DFT results

compound  symmetry  system  method  lattice parameter a [Å]  c [Å]  calculated density [g/cm3]  average nearest-neighbour interatomic distance [Å]  ⟨d⟩ from the Mg site to its 3 NNs [Å]
MgAgB2  P-6m2  at 6 GPa  DFT-PBE  4.200  3.198  5.227  2.012  2.425